LDA run on TiMo2Ge6 [C222], neutral Ge vacancy (next to 5 Ge, 2 Mo and 3 Ti), 36-atom cell finished: density of electronic states g(E) within roughly 0.4 eV on either side of the Fermi level = 0.427 states/eV per atom
HSE06 run on BaAu3Si [I4mm], Zn substituting for Au (9-fold site), 1 in 15 finished: density of electronic states g(E) within roughly 0.4 eV on either side of the Fermi level = 0.323 states/eV per atom
PBEsol run on monoclinic W₃Si₅C₈ [Pm, no. 6] finished: density of electronic states g(E) within roughly 0.4 eV on either side of the Fermi level = 0.362 states/eV per atom
LDA run on rhombohedral IrNiGe₂Si₂ [R3̄m, no. 166], substitutional aluminum on the germanium site, substitution level 1/8 finished: density of electronic states g(E) within roughly 0.4 eV on either side of the Fermi level = 0.310 states/eV per atom
optB88-vdW run on V8Ga2C3N3 [P-3m1], Ta substituting for V (next to 3 N), 12.5% Ta finished: density of electronic states g(E) within roughly 0.4 eV on either side of the Fermi level = 0.566 states/eV per atom
PBEsol run on trigonal Pt₂NiCu₉ [P3̄m1, no. 164], substitutional iron on the platinum site, substitution level 1/6 finished: density of electronic states g(E) within roughly 0.4 eV on either side of the Fermi level = 0.603 states/eV per atom, spin polarisation of the electronic states near the Fermi level = -22.39 %, net spin magnetic moment per cell = 3.76 μ_B, largest on-site spin moment = 2.887 μ_B
r2SCAN run on hexagonal V₄NiGaC₂ [P6̄m2, no. 187], substitutional silicon on the gallium site, substitution level 1/4 finished: density of electronic states g(E) within roughly 0.4 eV on either side of the Fermi level = 0.595 states/eV per atom
r2SCAN run on tetragonal Zr₄FeNi [I422, no. 97], substitutional cobalt on the nickel site, substitution level 1/4 finished: density of electronic states g(E) within roughly 0.4 eV on either side of the Fermi level = 1.003 states/eV per atom
rev-vdW-DF2 run on Hf3ZrN2 [C2/m] finished: density of electronic states g(E) within roughly 0.4 eV on either side of the Fermi level = 0.692 states/eV per atom
BLYP run on Ti4P3 [I-43d] finished: density of electronic states g(E) within roughly 0.4 eV on either side of the Fermi level = 0.740 states/eV per atom
BEEF-vdW run on cubic CoCuAl₂ [Fm3̄m, no. 225], neutral missing cobalt atom, 32-atom simulation cell finished: density of electronic states g(E) within roughly 0.4 eV on either side of the Fermi level = 0.488 states/eV per atom
r2SCAN run on triclinic AuSe₆Br₂ [P1̄, no. 2] (remark: doubtful: the average over energy may be far from the value at the Fermi level itself, and can even change the other way) finished: density of electronic states g(E) within roughly 0.4 eV on either side of the Fermi level = 0.290 states/eV per atom
PBEsol run on tetragonal Sc₂CoGa [P4/mmm, no. 123], neutral missing gallium atom, 32-atom simulation cell finished: density of electronic states g(E) within roughly 0.4 eV on either side of the Fermi level = 0.587 states/eV per atom, spin polarisation of the electronic states near the Fermi level = 6.52 %, net spin magnetic moment per cell = 3.645 μ_B, largest on-site spin moment = 0.739 μ_B
SOGGA run on monoclinic LaY₅Bi₆ [C2/m, no. 12] finished: density of electronic states g(E) within roughly 0.4 eV on either side of the Fermi level = 0.184 states/eV per atom
r2SCAN run on Sr2Pt3Zn4In [C222], Cd substituting for Zn (site 1 of 3), 1 in 12 finished: density of electronic states g(E) within roughly 0.4 eV on either side of the Fermi level = 0.379 states/eV per atom
MS2 run on hexagonal NbSe₂ [P6₃/mmc, no. 194], substitutional tungsten on the niobium site (site 1 of 2), x_W = 25% finished: density of electronic states g(E) within roughly 0.4 eV on either side of the Fermi level = 0.560 states/eV per atom
HSE06 run on orthorhombic Ca₅InSi₂ [Fmmm, no. 69], neutral missing silicon atom, 32-atom simulation cell finished: density of electronic states g(E) within roughly 0.4 eV on either side of the Fermi level = 0.407 states/eV per atom
HSE12s run on tetragonal MnAu₄Al₂ [I4/mmm, no. 139], neutral missing manganese atom, 28-atom simulation cell finished: density of electronic states g(E) within roughly 0.4 eV on either side of the Fermi level = 0.312 states/eV per atom, spin polarisation of the electronic states near the Fermi level = 0.23 %, largest on-site spin moment = 4.505 μ_B
optPBE-vdW run on tetragonal Nb₉Pd₂₆Au [I4/mmm, no. 139] finished: density of electronic states g(E) within roughly 0.4 eV on either side of the Fermi level = 0.530 states/eV per atom
HISS run on LaPtSi2 [C2/c], Ni substituting for Si (3-fold site), 1 in 16 finished: density of electronic states g(E) within roughly 0.4 eV on either side of the Fermi level = 0.302 states/eV per atom
TM run on tetragonal BaSrAg₂Sn₁₂ [I4/mmm, no. 139] finished: density of electronic states g(E) within roughly 0.4 eV on either side of the Fermi level = 0.433 states/eV per atom
N12 run on hexagonal WMo₂CrN₄ [P6̄m2, no. 187], substitutional phosphorus on the nitrogen site (next to 3 Mo and 3 W), substitution level 1/16 finished: density of electronic states g(E) within roughly 0.4 eV on either side of the Fermi level = 0.591 states/eV per atom
revTPSS run on RuB2 [Pmmn], Ga substituting for B, 12.5% Ga finished: density of electronic states g(E) within roughly 0.4 eV on either side of the Fermi level = 0.268 states/eV per atom
LDA run on tetragonal La₆SnBi [P4/mmm, no. 123] finished: density of electronic states g(E) within roughly 0.4 eV on either side of the Fermi level = 1.142 states/eV per atom
mBEEF run on cubic Ba₂MgSbO₆ [Fm3̄m, no. 225] finished: density of electronic states g(E) within roughly 0.4 eV on either side of the Fermi level = 0.672 states/eV per atom
HSE06 run on orthorhombic Y₄AsSe₃ [Cmmm, no. 65] finished: density of electronic states g(E) within roughly 0.4 eV on either side of the Fermi level = 0.353 states/eV per atom
r2SCAN run on Mg2LaZn3 [P6/mmm], Ni substituting for Zn, 1 in 18 finished: density of electronic states g(E) within roughly 0.4 eV on either side of the Fermi level = 0.453 states/eV per atom
OFR2 run on tetragonal MgLaRhGe₂ [I4̄m2, no. 119], substitutional barium on the lanthanum site, substitution level 1/5 finished: density of electronic states g(E) within roughly 0.4 eV on either side of the Fermi level = 0.579 states/eV per atom
AM05 run on trigonal CrMoCN [P3̄m1, no. 164] finished: density of electronic states g(E) within roughly 0.4 eV on either side of the Fermi level = 0.406 states/eV per atom
r2SCAN run on trigonal Ti₃Fe₈Al [P3m1, no. 156], neutral missing iron atom (site 1 of 4), 36-atom simulation cell (remark: doubtful) finished: density of electronic states g(E) within roughly 0.4 eV on either side of the Fermi level = 0.599 states/eV per atom, spin polarisation of the electronic states near the Fermi level = -16.48 %, net spin magnetic moment per cell = 39.76 μ_B, largest on-site spin moment = 2.676 μ_B
r2SCAN+SOC run on Pd6Au5Al [Immm], neutral Pd vacancy (next to 1 Al, 7 Au and 5 Pd), 24-atom cell finished: density of electronic states g(E) within roughly 0.4 eV on either side of the Fermi level = 0.372 states/eV per atom
PBEsol run on Ba3RuFe2O9 [P-3m1] finished: density of electronic states g(E) within roughly 0.4 eV on either side of the Fermi level = 0.438 states/eV per atom, spin polarisation of the electronic states near the Fermi level = 27.08 %, G_VRH = 88.49 GPa, VRH Young's modulus = 223.7 GPa, c11 = 289.6 GPa, c12 = 99.90 GPa